Computed values

amorphous SiO₂ surface with an OH density of 4.1 nm⁻², HfCl4 adsorbed on a full inhibitor layer of (3-aminopropyl)triethoxysilane (bound by APTES + H* → SiC7H18NO2* + C2H6O; 1.4 per nm²), 1.45 nm² cell
functional: r2SCAN+rVV10
remark: not checked against measurements; one patch of a glass that a learned potential made; the slab has a lower form
E_ads of the molecule (negative = bound): -0.88 eV